Ga3AlN2As2 (P3m1), arsenic-site selenium (Se(As)) (next to 1 Al and 3 Ga), 1 in 8 by r²SCAN -> density of states within about 0.4 eV of the Fermi energy 0.087 states/eV per atom
Na2CdSiSe4 (I-42m) by PBEsol -> electron effective mass 0.19 m_0
ordered Ga0.625Al0.375As (R3m), aluminum-site silicon (Si(Al)) (site 2 of 3), 1 in 9 by HSE06 (remark: doubtful: it includes the strain energy of another functional's geometry) -> ΔE_sub 2.3 eV
ordered In0.5Ga0.5S (I4/mcm), gallium-site cadmium (Cd(Ga)), 1 in 8 by SOGGA11 -> density of states within about 0.4 eV of the Fermi energy 0.187 states/eV per atom
(010) Sn5HgSe6 surface (C2/m), 12.5 Å film by LDA -> E_vac − E_CBM 4.2 eV
Zr2Ni3CuGa2 (P3m1), (11-20) surface, 8.2 Å film by PBEsol -> density of states within about 0.2 eV of the Fermi energy 0.728 states/eV per atom
CuGePS (R3m), (11-20) surface, 5.6 Å film by HISS (remark: doubtful: it includes the strain energy of another functional's geometry) -> specific surface energy 0.8 J m-2
TaRh2Ni (P4/mmm) by r2SCAN-L -> density of states within about 0.4 eV of the Fermi energy 0.675 states/eV per atom
MoRh2Zn (P4/mmm) by LDA (remark: without LO-TO splitting) -> highest phonon wavenumber at q = 0 (without LO–TO splitting) 258 cm-1
dimagnesium titanate (Pbam), titanium-site niobium (Nb(Ti)), 1 in 4 by HSE06 -> calculated largest energy gap near the Fermi level 2.971 eV, calculated ε(lowest unoccupied) − ε(highest occupied) 0.047 eV, largest local magnetic moment (spin contribution) 0.580 μB
Cr3Ir (Pm-3n), Ta substituting for Cr, 1 in 24 by r²SCAN -> ΔE_sub -0.5 eV
WMo2Ge6 (Fmmm) by r²SCAN -> atomic volume 15 A^3/atom
Gd3Ag3SiGe2 (P-6) by PBEsol -> calculated density 8.877 g/cc, avg. NN distance r_NN 2.768 angstrom, a-axis length 7.047 angstrom, length of lattice vector c 4.213 angstrom, mean bond length at the Si site for 9-fold coordination 2.871 angstrom, mean bond length at the Ge site for 9-fold coordination 2.858 angstrom
(110) Rb2PdCl3I surface (Amm2), 4.1 Å film by HSE06 -> calculated energy band gap 3.2 eV
MgHg2Zn5S8 (P3m1), neutral sulfur vacancy defect (Vac(S)) (site 8 of 8), 48-atom cell by r²SCAN -> average nearest-neighbor outward relaxation at the defect site -0.055 angstrom, largest atomic shift in the host crystal 0.748 angstrom
Ca2PdCuAl4 (Amm2) by AM05 -> density of states within about 0.4 eV of the Fermi energy 0.399 states/eV per atom
BaRh2Sb (R-3m), (11-20) surface, 6.7 Å film by PET-OMat-S (machine-learned potential) -> specific surface energy 0.9 J m-2
(001) americium diiodide surface (P21/c), 7.6 Å film by PBEsol -> magnetic moment 2.3 μB/atom
Sc4Ir2In (R-3m), Pd substituting for Ir, 1 in 8 by HSE06 -> ΔE_sub 0.4 eV
NaTlO2 (P63/mmc), sodium-site lead (Pb(Na)), 1 in 8 by r²SCAN (remark: doubtful) -> ΔE_sub 1.8 eV
lithium bismuthate (R3c), bismuth-site hafnium (Hf(Bi)), 1 in 8 by PBEsol -> ΔE_sub -6.2 eV
HfPdIn (P31m) by r²SCAN -> a-axis length 7.495 angstrom, length of lattice vector c 3.523 angstrom
Ti4MnCu (P4/mmm), Zr substituting for Ti (13-fold site), 1 in 16 by r2SCAN+SOC -> ΔE_sub 0.5 eV
SrMgBiI (R-3m), atomically thin sheet, 1 layer by LDA -> energy of cleavage 0.1 J m-2
Pd3Pt3AlIn (C2/m) by LDA -> calculated energy band gap 0.0 eV
Zr2Sn3S7Se3 (Cm), atomically thin sheet, 1 layer by HSE06+D3 -> E_vac − E_VBM 6.8 eV
(010) CrIrNi surface (P21/m), 10.4 Å film by TM -> density of states within about 0.2 eV of the Fermi energy 0.976 states/eV per atom
SrTa2O6 (C2/m), (010) surface, 3.9 Å film by r²SCAN -> E_vac − E_VBM 7.3 eV
YTiNO2 (I212121) by evGW@r2SCAN -> calculated largest energy gap near the Fermi level 2.604 eV, calculated ε(lowest unoccupied) − ε(highest occupied) 2.604 eV
(110) RuPtZnAl surface (F-43m), 17.0 Å film by TM (remark: doubtful) -> density of states within about 0.2 eV of the Fermi energy 0.485 states/eV per atom
Ta3Ru (Pm-3n) by HSE06 -> density of states within about 0.4 eV of the Fermi energy 0.473 states/eV per atom
tantalum carbosulfide, neutral carbon vacancy defect (Vac(C)) in a sheet, 35-atom cell, from the pure elements by r²SCAN (remark: doubtful) -> energy of formation 2.3 eV